Calculated properties

Crystal  Symmetry  Case  Functional  Result  observed
Ag  Fm-3m, No. 225  (110)-plane biaxial strain: +1.5%  r2SCAN+D4  electronic density of states near the Fermi level (within about 0.2 eV) 0.258 states/eV per atom; mean carrier speed at the Fermi energy 14.70 10⁵ m/s; orientationally averaged unscreened plasma frequency 9.318 eV; direction-averaged ρλ 8.534 10⁻¹⁶ Ω m²; strain-induced change in total energy 3.527 meV per atom; half-trace of the in-plane stress tensor (compression negative) 2.408 GPa  unstrained Ag (Fm-3m): plasma energy 9.2 eV (Drude fit with constant interband permittivity)
copper tin sulfide Cu3Sn2S2  R-3m, No. 166  -  r²SCAN  electronic density of states near the Fermi level (within about 0.2 eV) 0.430 states/eV per atom  -
Ge2TeSe4S2  C2, No. 5  -3% strain applied along the [010] axis  DFT-LDA  electronic density of states near the Fermi level (within about 0.2 eV) 0.199 states/eV per atom; strain-induced change in total energy 4.974 meV per atom; longitudinal stress in uniaxial tension (+) or compression (−) -2.486 GPa  -
Ta-Nb-W-Ru compound TaNbWRu  P4mm, No. 99  -  WC  electronic density of states near the Fermi level (within about 0.2 eV) 0.481 states/eV per atom; mean carrier speed at the Fermi energy 3.662 10⁵ m/s  -
strontium ruthenium copper silicide SrRuCuSi2  I-4m2, No. 119  -  DFT-LDA  electronic density of states near the Fermi level (within about 0.2 eV) 0.607 states/eV per atom  -
Ga4NAs3  Pmm2, No. 25  in the unit cell of Ga4NP3  r2SCAN+SOC  electronic density of states near the Fermi level (within about 0.2 eV) 0.021 states/eV per atom  -
Ti-Mo-Ru compound Ti3MoRu4  P4/mmm, No. 123  -  GGA-PBEsol  electronic density of states near the Fermi level (within about 0.2 eV) 0.559 states/eV per atom  -
tungsten titanium silicide WTiSi  Pmmn, No. 59  -  WC  electronic density of states near the Fermi level (within about 0.2 eV) 0.555 states/eV per atom  -
face-centered cubic Pt  -  -  OFR2  electronic density of states near the Fermi level (within about 0.2 eV) 1.786 states/eV per atom; mean carrier speed at the Fermi energy 4.304 10⁵ m/s; orientationally averaged unscreened plasma frequency 8.804 eV; direction-averaged ρλ 3.517 10⁻¹⁶ Ω m²  plasma energy 6.6 eV (300 K, infrared Drude fit)
Pd-Cu-Ni-Sn compound PdCuNiSn2  P3m1, No. 156  -  r²SCAN  electronic density of states near the Fermi level (within about 0.2 eV) 0.322 states/eV per atom  -
Zr-Au-Cu compound ZrAuCu2  Pmm2, No. 25  in the unit cell of ZrAuAg2  GGA-PBEsol  electronic density of states near the Fermi level (within about 0.2 eV) 0.622 states/eV per atom; mean carrier speed at the Fermi energy 4.519 10⁵ m/s; orientationally averaged unscreened plasma frequency 4.790 eV; direction-averaged ρλ 11.42 10⁻¹⁶ Ω m²  -
ordered Ir2Ge0.5Si0.5  P4mm, No. 99  -  HSE  electronic density of states near the Fermi level (within about 0.2 eV) 0.619 states/eV per atom  -
Hf-V-W compound HfVW  P3m1, No. 156  in the unit cell of TiVW  DFT-LDA  electronic density of states near the Fermi level (within about 0.2 eV) 1.124 states/eV per atom; mean carrier speed at the Fermi energy 3.337 10⁵ m/s  -
palladium boride Pd2B  C2/m, No. 12  in the unit cell of Ni2B  GGA-PBEsol  electronic density of states near the Fermi level (within about 0.2 eV) 0.231 states/eV per atom  -
niobium palladium silicide Nb2PdSi2  Immm, No. 71  +0.75% strain applied along the [100] axis  HSE  electronic density of states near the Fermi level (within about 0.2 eV) 0.223 states/eV per atom; strain-induced change in total energy 0.636 meV per atom; longitudinal stress in uniaxial tension (+) or compression (−) 1.838 GPa  -
ordered ZnSe0.5Te0.5  R-3m, No. 166  -  mTASK  electronic density of states near the Fermi level (within about 0.2 eV) 0.208 states/eV per atom  -
nickel aluminum germanide NiAlGe  F-43m, No. 216  under uniaxial strain of +2.4% in the [110] direction, other dimensions fixed  MS-PBEl  electronic density of states near the Fermi level (within about 0.2 eV) 0.341 states/eV per atom; mean carrier speed at the Fermi energy 8.932 10⁵ m/s; strain-induced change in total energy 5.086 meV per atom; longitudinal stress in uniaxial tension (+) or compression (−) 4.552 GPa  -
SrAlPt2Ga4  Amm2  -  GGA-PBEsol  electronic density of states near the Fermi level (within about 0.2 eV) 0.367 states/eV per atom  -
SrCuAsF  P4/nmm, No. 129  -  GGA-PBEsol  electronic density of states near the Fermi level (within about 0.2 eV) 0.364 states/eV per atom; G_VRH 31.79 GPa; Young's modulus E in the Hill approximation 82.40 GPa; elastic stiffness constant C11 126.0 GPa; elastic stiffness constant C12 37.47 GPa; elastic stiffness constant C13 53.26 GPa  -
V-Ru-Ir-Ga compound VRuIrGa  F-43m, No. 216  -  GGA-PBEsol  electronic density of states near the Fermi level (within about 0.2 eV) 1.006 states/eV per atom; mean carrier speed at the Fermi energy 1.609 10⁵ m/s; spin polarization ratio near the Fermi energy 76.54 %; G_VRH 74.88 GPa; Young's modulus E in the Hill approximation 205.1 GPa; elastic stiffness constant C11 318.1 GPa  -
Zr-Ti-Ni compound ZrTiNi  P4/nmm, No. 129  in the unit cell of ZrTiPd  HSE  electronic density of states near the Fermi level (within about 0.2 eV) 0.705 states/eV per atom  -
Sc-Cd-Ga compound ScCdGa  P-6m2, No. 187  -  vdW-DF2  electronic density of states near the Fermi level (within about 0.2 eV) 0.747 states/eV per atom; mean carrier speed at the Fermi energy 4.193 10⁵ m/s  -
tantalum ruthenium carbide TaRuC  P-62m, No. 189  in the unit cell of ZrRuC  LAK  electronic density of states near the Fermi level (within about 0.2 eV) 0.543 states/eV per atom  -
Ir-Pt compound IrPt  Pm-3m, No. 221  -  WC  electronic density of states near the Fermi level (within about 0.2 eV) 1.524 states/eV per atom; mean carrier speed at the Fermi energy 3.437 10⁵ m/s  -